DFT results

We ran SOGGA on the (100) surface plane of NiYGe₂ (Cmcm) (10.1 Å slab) (remark: doubtful: it includes the strain energy of another functional's geometry) and found that its surface energy γ is 1.52 J/m2.
When a neutral silicon monovacancy (VSi) (next to 4 Si) in Ge₃Si₅ (I-42m) (Ge-rich case, periodic cell with 64 atoms) is calculated with SevenNet-0 (machine-learned potential), the ΔE_f is 2.12 eV.
We ran rSCAN on a neutral tin monovacancy (VSn) (4-fold site) in Sn₃Rh₄Ca₂Sb (P-4m2) (30-atom supercell, elemental reference states) (remark: doubtful: it includes the strain energy of another functional's geometry) and found that its ΔE_f is 1.59 eV.
When In substituting for Zn (next to 3 Se and 1 Te) in Zn3Se2Te (C222) (1 in 12) is calculated with PBEsol, the substitution energy E_sub is 1.22 eV.
When SrSiO3 (Pm-3m) is calculated with HSE06, the calculated largest gap near E_F is 4.771 eV and the calculated energy gap between occupied and unoccupied states is 4.771 eV.
We ran PBEsol on a tungsten-on-zirconium substitution (W_{Zr}) in Fe₃VZr₂ (R-3m) (site fraction 1/8) and found that its average DOS within approximately ±0.4 eV of the Fermi level is 1.100 states/eV per atom, its spin polarization near E_F is -16.20 %, its total spin magnetic moment of the cell is 7.024 Bohr magnetons and its highest spin moment of any atom is 0.947 Bohr magnetons.
When Sn₂Sc₂Mg (P4/mbm) is calculated with r2SCAN, the formation energy is -0.57 eV atom⁻¹.
When the (100) surface of SrZnO2 (Pnma) (14.5 Å film) is calculated with r2SCAN, the valence band maximum below the vacuum level is 5.14 eV.
When a neutral calcium monovacancy (VCa) in AlCaB₃O₇ (Cmme) (48-atom supercell) is calculated with BEEF-vdW, the total spin magnetic moment of the cell is 2 Bohr magnetons and the highest spin moment of any atom is 0.196 Bohr magnetons.
We ran HSE06 on Ti₂ZrScP₂ (I4mm) and found that its calculated band gap is 0.00 eV.
We ran HISS on the (010) surface plane of AuSrSbSe₃ (P2₁/m) (4.0 Å slab) (remark: doubtful) and found that its CBM depth below vacuum is 4.93 eV.
We ran r2SCAN+SOC on neutral germanium on the tellurium site (GeTe) (site 2 of 2) in GaY₈Ge₃Te₄ (R-3m) (32-atom supercell, elemental reference states) (remark: doubtful: it includes the strain energy of another functional's geometry) and found that its ΔE_f is 2.64 eV.